DFT results

Q: What does r2SCAN meta-GGA give for YMo2Fe10 in Immm?
A: The net spin moment is 1.78 μB/atom.
When YMo2Fe10 (ThMn12 type, I4/mmm) is measured, the saturation moment per atom is 1 μB (4.2 K).

Task: estimate the r2SCAN meta-GGA result for CuMnSe2 in P-42m.
Answer: net spin moment 1.00 μB/atom

Task: estimate the r2SCAN meta-GGA result for MnAg3Zn4 in P4/mmm.
Answer: net spin moment 0.46 μB/atom

Task: estimate the r2SCAN meta-GGA result for Ti4CrPd3 in P4/mmm.
Answer: net spin moment 0.37 μB/atom

Task: estimate the r2SCAN meta-GGA result for Mg3MnPd12 in P4/mmm.
Answer: net spin moment 0.33 μB/atom

Task: estimate the r2SCAN meta-GGA result for MnFe2ZnC in P4/mmm.
Answer: net spin moment 0.00 μB/atom

Q: What does r2SCAN meta-GGA give for CeAsSe in Pnma?
A: The net spin moment is 0.32 μB/atom.

Q: What does r2SCAN meta-GGA give for Cr4N in I41md?
A: The net spin moment is 0.00 μB/atom.